Calculated properties

| Formula | Space group | System | Functional | Remark | Result | expt. |
|---|---|---|---|---|---|---|
| Ga4Al2P3Sb3 | Pm, monoclinic | - | r²SCAN | - | lattice constant a 7.121 angstrom; b lattice parameter 4.108 angstrom; c lattice constant 10.07 angstrom | - |
| Ca4IrO6 | R-3c, rhombohedral | point defect Nb(Ir), 1 in 4 | r²SCAN+rVV10 | - | total spin magnetic moment of the cell 2 μB; highest spin magnetic moment among all atomic sites 0.504 μB | - |
| TiMoAl4 | - | film, in (001) orientation,, about 12 Å thick ({001} on the underlying tetragonal axes), with Ni for the outermost Ti | r²SCAN | - | electron work function 4.22 eV | - |
| Fr2ScTlBr6 | Fm-3m, cubic | point defect Sc(Br)^×, 30-atom cell | r²SCAN | - | total spin magnetic moment of the cell 4 μB; highest spin magnetic moment among all atomic sites 1.090 μB | - |
| YCuP | P-6m2 | - | WC | - | density of electronic states g(E) within roughly 0.2 eV on either side of the Fermi level 0.481 states/eV per atom; mean Fermi speed 4.496 10⁵ m/s | - |
| Janus SnSSe | P3m1 | sheet, 3 layers | GLLB-SC | - | conduction-band effective mass 0.37 m0 | - |
| Cd2HgZnS4 | P1, triclinic | - | HSE12s | - | calculated max. energy gap near E_F 1.824 eV; calculated energy gap between occupied and unoccupied states 1.824 eV | - |
| IrBiP (110) | P2_1/c, monoclinic | 8.6 Å film | GGA-PBEsol | - | electron work function 4.24 eV | - |
| Nb2RhCo2 | P4/mbm, tetragonal | point defect Nb(Rh)^×, 30-atom cell | r²SCAN | - | density of electronic states g(E) within roughly 0.4 eV on either side of the Fermi level 0.704 states/eV per atom | - |
| YLuO3 | R3c | - | HSE | - | lattice constant a 5.708 angstrom; c lattice constant 14.97 angstrom | - |
| RbKAuAs | Ama2 | - | PET-OMat-S+D3(BJ) (machine-learned potential) | - | heat of formation -0.48 eV per atom | - |
| Cu4TiGeSe6 | Cm, monoclinic | - | DFT-LDA | doubtful: it includes the strain energy of another functional's geometry | mixing enthalpy with respect to Imm2 Cu2GeSe3 and Imm2 Cu2TiSe3 1.357 meV per atom | - |
| V3WRu2 (010) | Cmmm, orthorhombic | 19.1 Å film | DFT-LDA | doubtful: it includes the strain energy of another functional's geometry | surface energy 3.34 J m⁻² | - |
| AgZn5 | P-62m, hexagonal | point defect Zn(Ag)^×, 36-atom cell, Zn-rich | PET-OMat-S (machine-learned potential) | - | E_f -0.03 eV | - |
| W5Ta2Mo2 | Immm, orthorhombic | - | WC | doubtful: it includes the strain energy of another functional's geometry | heat of formation -0.11 eV per atom | - |
| Rb4Cd4O2SeS3 | P1, triclinic | - | MACE-MPA-0 (machine-learned potential) | - | compression modulus 22 GPa | - |
| Y2RuCo | P4/mmm, tetragonal | point defect Rh(Co), 1 in 8 | GGA-PBEsol | doubtful: two programs disagree under PBEsol | highest spin magnetic moment among all atomic sites 0.347 μB | - |
| PdTeI | P4_2/mmc, tetragonal | point defect Br(Te), 1 in 8 | HSE | doubtful: the cells may differ in a second way, such as a distortion that only some of them made, so their differences needn't come from the stated change | density of electronic states g(E) within roughly 0.4 eV on either side of the Fermi level 0.301 states/eV per atom | - |
| PbO | P212121 | - | DFT-LDA | doubtful: it includes the strain energy of another functional's geometry | heat of formation -1.29 eV per atom | PbO (phase not stated): formation enthalpy = -217.32 kJ/mol, or -1.1262 eV/atom (298.15 K) |
| AgAt (silver astatide) | F-43m, cubic | point defect V(Ag)^×, 32-atom cell | r²SCAN | - | mean outward displacement of first-shell atoms from the defect site -0.182 angstrom; maximum displacement of a host atom from its unrelaxed position 0.182 angstrom | - |
| K2MnCl4Br2 | I4/mmm, tetragonal | - | HISS | - | directionally averaged hole effective mass (harmonic mean) 1.047 m0; highest spin magnetic moment among all atomic sites 3.460 μB | - |
| orthorhombic tungstic oxide | Pbcn, orthorhombic | point defect Te(W), 1 in 8 | PBE0 | doubtful: the cells may differ in a second way, such as a distortion that only some of them made, so their differences needn't come from the stated change | calculated max. energy gap near E_F 3.744 eV; calculated energy gap between occupied and unoccupied states 3.744 eV | undoped WO3 (monoclinic): band gap = 2.6 eV (approximate value) |
| Ga3AlP2Sb2 | C2, monoclinic | point defect V(Al)^×, 32-atom cell | r²SCAN | - | mean outward displacement of first-shell atoms from the defect site -0.201 angstrom; maximum displacement of a host atom from its unrelaxed position 0.445 angstrom | - |
| scheelite-type yttrium orthovanadate (101) | I4_1/a, tetragonal | 9.1 Å film | HSE | - | electron affinity 2.24 eV | - |
| Sc4Rh2NiGa (10-10) | R-3m, rhombohedral | 3.9 Å film | HSE | - | electron work function 3.15 eV | - |
| SrZn2As2 (101) | I4/mmm, tetragonal | 11.5 Å film | GGA-PBEsol | - | electron affinity 3.91 eV | - |
| HfSn2SiO8 | Immm, orthorhombic | point defect V(O)^× (next to 1 Si), 24-atom cell | ωB97X | - | calculated max. energy gap near E_F 8.264 eV; calculated energy gap between occupied and unoccupied states 8.264 eV | - |
| CeSn3S8 | Pm-3m, cubic | - | DFT-LDA | - | density of electronic states g(E) within roughly 0.4 eV on either side of the Fermi level 0.913 states/eV per atom | - |
| ScPd7Ge2 | - | film, in (100) orientation,, about 8 Å thick (on the ordered crystal's own axes) | r²SCAN | - | electron work function 4.56 eV | - |
| Ta4Mo (0001) | R-3m, rhombohedral | 14.1 Å film | r²SCAN | - | mean nearest-neighbour distance 2.732 angstrom; vertical distance between the film's topmost and bottommost nuclei 12.78 angstrom; smallest interatomic separation 2.624 angstrom | - |
| YNi4GaAl2 | R-3m | neutral Ga-on-Ni antisite (13-fold site), 32-atom cell | HSE | doubtful: the average over energy may be far from the value at the Fermi level itself, and can even change the other way | density of electronic states g(E) within roughly 0.4 eV on either side of the Fermi level 0.365 states/eV per atom | - |
| Ca2CuF8 (100) | C2/m, monoclinic | 8.9 Å film | r²SCAN | - | electron affinity 7.15 eV | - |